the study of doping limits (r²SCAN, against HSE06's band edges) predicts that CsPrZnTe3 [Cmcm] has a n-type doping limit below the conduction-band bottom of 0.30 eV and a p-type doping limit above the valence-band top of -0.31 eV.

r²SCAN+rVV10 gives orthorhombic Mg3N2 [Pmma] an energy of formation of -0.86 eV per atom. When Mg3N2 (Ia-3) is measured, the formation enthalpy is -115.1 kcal/mol.

r²SCAN+rVV10 predicts that monoclinic SrY2Te4 [P2/m] has a volume of 36.4 Å³ per atom.

r²SCAN gives La2(SO4)3 [R-3c] a bulk modulus of 36 GPa.